Simulation summary

1. L10 TiGa in P4/mmm, neutral O interstitial, 32-atom cell: PBEsol density of states within about 0.4 eV of the Fermi energy 0.675 states/eV per atom
2. In6P2As3Sb in Cm: GFN1-xTB (tight binding) shear sound speed (polycrystalline) 1.717 km/s, elastic Debye temperature θD 188.9 K
3. SrHfC3N6 in R3, calcium incorporated on the strontium sublattice, 1/4 substitution: PBEsol unit-cell edge length a 6.421 Å, length of lattice vector c 14.52 Å, average bond length at the dopant site (6 nearest neighbors) 2.487 Å, change in average atomic volume -1.437 %
4. HfSiO4 in I41md: PBEsol (remark: doubtful: the result may have an error that comes from the set-up or the analysis) effective mass of electrons 0.72 m_e